First-principles data

| Crystal | System | Theory | Remark | Log10 of the rate constant of the reaction from the adsorbed state in s⁻¹ (250 °C) |
|---|---|---|---|---|
| methylated amorphous SiO2 with 2.8 Si-CH3/nm² and 1.4 OH/nm² (model of SiOCH) | reaction O-[C3H9Si]* + Ru(EtCp)2 → O-Ru(EtCp)* + [C3H9Si]EtCp (Ru(EtCp)2 = bis(ethylcyclopentadienyl)ruthenium) at a full inhibitor layer of (dimethylamino)trimethylsilane (bound by SiMe3(NMe2) + H* → SiC3H9* + C2H7N; 0.7 per nm²), 10 Pa gas pressure, 1.45 nm² cell | transition-state theory on ωB97M-V//r2SCAN+rVV10 | not checked against measurements; a higher saddle may lie on the way; from a constrained structure, not a true saddle; one patch of a glass that a learned potential made; the slab may have a lower form; with estimated vibrations | -24.1 |